Within r2SCAN-D4//ωB97X-D3(BJ), gaseous LaCl3(NCMe) (name: (acetonitrile)trichlorolanthanum) (remark: not checked against measurements) is found to have a vertical ionization energy of 9.56 eV, an adiabatic ionization energy of 9.13 eV, a vertical electron affinity of 0.46 eV, an adiabatic electron affinity of 1.45 eV and an anion vertical detachment energy of 2.91 eV.